Simulation summary

| formula | symmetry | case | theory | remark | E_vac − E_CBM [eV] | experimental value |
|---|---|---|---|---|---|---|
| CsAc2F7(100) surface | #65 | thickness t = 11.6 Å | r²SCAN | - | 1.50 | - |
| CoVO4(110) surface | #63 | thickness t = 13.5 Å | r²SCAN | - | 5.19 | - |
| Mg2VI6 | P-31m | sheet, 2 layers | DFT-LDA | - | 3.78 | - |
| NaAg2Cl3(100) surface | #139 | thickness t = 3.9 Å | GGA-PBEsol | - | 3.61 | - |
| Cs2SnBr4I2(100) surface | #139 | thickness t = 4.0 Å | GGA-PBEsol | - | 4.67 | - |
| BaMg2Bi2(101) surface | #139 | thickness t = 17.6 Å | AM05 | - | 3.47 | - |
| anti-B-sesquioxide-type Mg3N2(001) surface | - | thickness t = 10.6 Å | HISS | - | 3.39 | - |
| ScBiO3 | Pnma | (100) surface, 11.7 Å film | SOGGA | - | 3.14 | - |
| MgZrN2(100) surface | #62 | thickness t = 9.6 Å | TM | - | 2.37 | - |
| ZnSb2(100) surface | #14 | thickness t = 9.8 Å | HSEsol+SOC | - | 3.56 | - |
| CaTl2Br4(100) surface | #12 | thickness t = 12.2 Å | DFT-LDA | - | 3.20 | - |
| Li2MgTiO4(100) surface | #119 | thickness t = 6.0 Å | GGA-PBEsol | - | 3.66 | - |
| Rb2PdSSe(100) surface | #36 | thickness t = 3.7 Å | r2SCAN+D3(BJ)-ATM | - | 2.16 | - |
| Ca2CdO3 | - | (001)-oriented slab, ~10 Å thick ({110} of the parent cubic lattice), outermost Ca replaced by Sr | r²SCAN | - | 1.13 | - |
| Sr2Bi2O2Te3(010) surface | #12 | thickness t = 4.2 Å | vdW-DF2 | - | 3.63 | - |
| Li2ZnSiS4(100) surface | #82 | thickness t = 8.3 Å | GGA-PBEsol | - | 3.28 | - |
| InAl2BAs4(11-20) surface | #160 | thickness t = 9.8 Å | GGA-PBEsol | - | 4.38 | - |
| BaY2NiO5(100) surface | #71 | thickness t = 3.7 Å | HSE | not the ground state | 1.51 | - |
| Cu2CdSiS3Se | Cm | (010) surface, 3.9 Å film | HISS | - | 3.47 | - |
| Ag2S3(100) surface | #43 | thickness t = 12.0 Å | HISS | - | 4.08 | - |
| Ba3Zn2P4(010) surface | #12 | thickness t = 8.6 Å | r²SCAN | - | 2.38 | - |
| Rb2AgNbS4 | - | (010)-oriented slab, ≈14 Å thick, S → Se substitution at the outermost S sites | r²SCAN | - | 3.36 | - |
| Zr4Se3Te5 | Pm | sheet, 1 layer | HSE06+D3(BJ) | doubtful | 4.81 | - |
| ScInS3 | - | neutral Sc vacancy in a sheet, 20-atom cell | TASK | doubtful: the cell, or its vacuum, may be too small for this result | 5.52 | - |
| CaPS3 | - | 2D form | HSE | - | 3.63 | - |
| InGaSeTe | P63mc | sheet, 2 layers | rVV10 | doubtful | 5.01 | - |
| K2MgH3F(001) surface | #71 | thickness t = 13.3 Å | HSE | - | 0.53 | - |
| wurtzite AlAs(11-20) surface | - | thickness t = 10.0 Å | rSCAN | - | 3.80 | AlAs (F-43m): electron affinity = 3.5 eV (approximate value) |
| Cd2STe(010) surface | #26 | thickness t = 22.5 Å | r²SCAN | - | 4.42 | - |
| AuNbS3 | P21/m | sheet, 2 layers | r2SCAN+D3(BJ) | - | 5.51 | - |
| IrPTe(001) surface | #198 | thickness t = 6.0 Å | DFT-LDA | - | 4.73 | - |
| CoI2O6(001) surface | #4 | thickness t = 9.3 Å | r2SCAN+rVV10 | - | 3.49 | - |